Calculated properties

Crystal; Space group; Theory; Remark; Result
Rb2Ti2O5; C2/m; r²SCAN; -; "electron self-trapping energy 0.47 eV; depth of the self-trapped electron's level 1.53 eV; depth of the level of an electron self-trapped on Ti 1.53 eV"
tetragonal SrTiO3; I4/mcm; r²SCAN; no self-trapped carrier was found; electron self-trapping energy 0.00 eV
WIn2O6; P321; r²SCAN; -; "electron self-trapping energy 0.30 eV; depth of the self-trapped electron's level 0.92 eV"
Ca2LaTaO6; Pc; r²SCAN; -; "electron self-trapping energy 0.62 eV; depth of the self-trapped electron's level 1.71 eV; depth of the level of an electron self-trapped on Ta 1.71 eV"
WO3; P63cm; r²SCAN; no self-trapped carrier was found; electron self-trapping energy 0.00 eV
Nb4HfO8; P63/mmc; r²SCAN; no self-trapped carrier was found; electron self-trapping energy 0.00 eV
NaTlV2O12P2; P-1; r²SCAN; -; "electron self-trapping energy 0.62 eV; depth of the self-trapped electron's level 1.63 eV"
TiSO6H2; P21/c; r2SCAN+rVV10; -; "electron self-trapping energy 0.93 eV; depth of the self-trapped electron's level 2.01 eV; depth of the level of an electron self-trapped on Ti 2.01 eV"
KVO3; Pbcm; r²SCAN; -; "electron self-trapping energy 0.69 eV; depth of the self-trapped electron's level 1.67 eV; self-trapping energy of an electron on a metal or metalloid 0.69 eV"
ReAg3O4Te; P213; r²SCAN; no self-trapped carrier was found; electron self-trapping energy 0.00 eV
BiMg2O6As; Pnma; r²SCAN; -; "electron self-trapping energy 0.38 eV; depth of the self-trapped electron's level 1.44 eV; self-trapping energy of an electron on a metal or metalloid 0.38 eV"
TiLaKOF6; P21; r²SCAN; -; "electron self-trapping energy 1.35 eV; depth of the self-trapped electron's level 2.76 eV; self-trapping energy of an electron on a metal or metalloid 1.35 eV"
Zr25O30SeS19; I4; r²SCAN; no self-trapped carrier was found; electron self-trapping energy 0.00 eV
LaNb3O9; C2/m; r²SCAN; no self-trapped carrier was found; electron self-trapping energy 0.00 eV
Pb3Sn7O20; Cmmm; r²SCAN; no self-trapped carrier was found; electron self-trapping energy 0.00 eV
Nb4LaKO12; Amm2; r²SCAN; no self-trapped carrier was found; electron self-trapping energy 0.00 eV
TiNbO3(PO4); Pc; r²SCAN; -; "electron self-trapping energy 0.16 eV; depth of the self-trapped electron's level 0.99 eV"
Sn3SiO4(PO4)2; P1; r²SCAN; -; "electron self-trapping energy 1.30 eV; depth of the self-trapped electron's level 3.01 eV; depth of the level of an electron self-trapped on Sn 3.01 eV"
NaLi3TiO4; I41/a; r2SCAN+rVV10; -; "electron self-trapping energy 0.99 eV; depth of the self-trapped electron's level 2.35 eV; depth of the level of an electron self-trapped on Ti 2.35 eV"
CsNaWOF6; Cmc21; r²SCAN; -; "electron self-trapping energy 1.19 eV; depth of the self-trapped electron's level 2.49 eV; self-trapping energy of an electron on a metal or metalloid 1.19 eV"
LaTaO4; Cmc21; r²SCAN; no self-trapped carrier was found; electron self-trapping energy 0.00 eV
MoWO6; P21/c; r²SCAN; no self-trapped carrier was found; electron self-trapping energy 0.00 eV
NaTiO5P; P21/c; r²SCAN; -; "electron self-trapping energy 0.74 eV; depth of the self-trapped electron's level 1.66 eV"
Ta2La4O11; P42/n; r²SCAN; -; "electron self-trapping energy 1.04 eV; depth of the self-trapped electron's level 2.40 eV; depth of the level of an electron self-trapped on Ta 2.40 eV"
LuBiSc2B4O12; P1; r²SCAN; -; "electron self-trapping energy 1.08 eV; depth of the self-trapped electron's level 2.53 eV; self-trapping energy of an electron on a metal or metalloid 1.08 eV"
BaSrW2O8; I-4; r²SCAN; -; "electron self-trapping energy 1.01 eV; depth of the self-trapped electron's level 2.27 eV; depth of the level of an electron self-trapped on W 2.27 eV"